ordered GaSe0.625S0.375 (space group #156), ε_biax = -4.5% in the (0001) plane | PBE+D3(BJ) (remark: doubtful) | energy relative to the unstrained cell 39.09 meV/atom
Co2Rh2Ru2TaTi (space group #47), ε_biax = -2.4% in the (001) plane | PET-OMAD-S (machine-learned potential) | energy relative to the unstrained cell 19.67 meV/atom | mean in-plane stress, positive in tension -9.649 GPa
Ge3O8Zr (space group #21), (100) plane strained biaxially by -3%, remaining dimensions unchanged | PBEsol | energy relative to the unstrained cell 27.45 meV/atom | mean in-plane stress, positive in tension -13.01 GPa
FeNiB2 (space group Pmn21), -2.4% biaxial strain in the (001) plane | PBE | energy relative to the unstrained cell 13.96 meV/atom | mean in-plane stress, positive in tension -12.09 GPa
AgLi5O2S (space group #123), ε = +1.5% along [100], all other strain components zero | optB88-vdW | energy relative to the unstrained cell 0.898 meV/atom | uniaxial stress, positive in tension 1.404 GPa
Al2NiTi (space group #26), ε_biax = +1% in the (100) plane | PET-MAD-S 1.6 (machine-learned potential) | energy relative to the unstrained cell 1.848 meV/atom | mean in-plane stress, positive in tension 2.030 GPa
BiNaO6Zr2 (space group #146), ε_biax = +1% in the (10-10) plane | PBEsol | energy relative to the unstrained cell 1.641 meV/atom | mean in-plane stress, positive in tension 1.937 GPa
MoTaTi (space group #74), applied [100]–[001] shear of +3.6% | EAM (force field) | energy relative to the unstrained cell 5.941 meV/atom | shear stress 2.986 GPa
GeO4Zr (space group #11), [010] axis strained uniaxially by -2% | SevenNet-l3i5 (machine-learned potential) | energy relative to the unstrained cell 2.445 meV/atom | uniaxial stress, positive in tension -3.312 GPa
GaIn5N6 (space group #8), [001] axis strained uniaxially by -0.8% | GFN1-xTB (tight binding) | energy relative to the unstrained cell 0.250 meV/atom | uniaxial stress, positive in tension -0.601 GPa
Pb7Pt2Sn (space group #8), ε_biax = +0.5% in the (001) plane | PET-OMAD-S (machine-learned potential) | energy relative to the unstrained cell 0.319 meV/atom | mean in-plane stress, positive in tension 0.374 GPa
ordered Zr0.25Ti0.75O2 (space group #3), ε = +1.6% along [001], all other strain components zero | MACE-MPA-0 (machine-learned potential) | energy relative to the unstrained cell 2.771 meV/atom | uniaxial stress, positive in tension 4.934 GPa
ordered Sn0.5Ge0.25Si0.25 (space group #25), [100] axis strained uniaxially by -2.25% | PBE | energy relative to the unstrained cell 3.843 meV/atom | uniaxial stress, positive in tension -1.762 GPa
aluminum tantalate (space group #36), applied [001]–[010] shear of +2.25% | PET-OMat-S (machine-learned potential) | energy relative to the unstrained cell 1.876 meV/atom | shear stress 2.191 GPa
ordered Ta0.5Nb0.5Co3 (space group #123), ε_biax = -2.4% in the (100) plane | SevenNet-0 (machine-learned potential) | energy relative to the unstrained cell 10.71 meV/atom | mean in-plane stress, positive in tension -6.417 GPa
AlAsMg10 (space group #38), [010] axis strained uniaxially by +1.2% | MACE-MPA-0 (machine-learned potential) | energy relative to the unstrained cell 0.255 meV/atom | uniaxial stress, positive in tension 0.291 GPa